DFT results

When the (100) face of Ag₂SnTe₂Se (Cmc2₁) is calculated with r²SCAN+rVV10, the surface formation energy is 0.25 J m-2.
We ran DFT (r2SCAN) on a V(Si)[0] center in Si₃₃C₃₁ (Pm) (Si-rich regime) and found that its energy of formation is 0.15 eV.